compound  symmetry  system  functional  remark  interatomic distance between Cr and the closest of the carbon atoms neighboring it or its unrelaxed position [Å]  stretching constant k(Cr–C) for the nearest C among atoms neighboring Cr or its starting site [eV/Å²]  interatomic distance from Cr to each of its 2nd to 3rd nearest C among the neighbours of Cr and of its original site [Å]  k_stretch(Cr–C) for the 2nd–3rd nearest C neighbouring Cr or its starting site [eV/Å²]  Cr–Si distance for the 2 nearest Si atoms among the neighbors of Cr and of its initial site [Å]  Cr–Si stretching force constant for the 2 nearest Si atoms among the neighbors of Cr and of its initial site [eV/Å²]
4H-SiC  P63mc  Cr on C's site, 4H polytype, quasi-cubic (k) C site, charge +1, 3 unpaired electrons, Cr relaxed off the site, like an interstitial beside a vacancy  GGA-PBEsol  from a small supercell, whose images affect the defect strongly  2.10  7.0  2.12  6.0  2.19  13.2